According to r2SCAN+rVV10, thallium(III) chloride [C2/m] has a shear modulus G of 7 GPa and a Young's modulus of 19 GPa. According to r2SCAN, Ti2Co3Si [R-3m] has a shear modulus G of 125 GPa and a Young's modulus of 315 GPa. At the r2SCAN level, IrAu3Be2 [P4/mmm] shows a shear modulus G of 50 GPa and a Young's modulus of 136 GPa. According to r2SCAN, Ni8Zn3Ga3Sn2 [Pm-3m] (no spin) has a shear modulus G of 43 GPa and a Young's modulus of 118 GPa.